First-principles data

| Crystal | Symmetry | Case | Theory | Remark | Formation energy E_f [eV] |
|---|---|---|---|---|---|
| K2P3 | Fddd | V_K^{0} defect (8-fold site), 40-atom cell, P-rich | HSE | doubtful: it includes the strain energy of another functional's geometry | 0.81 |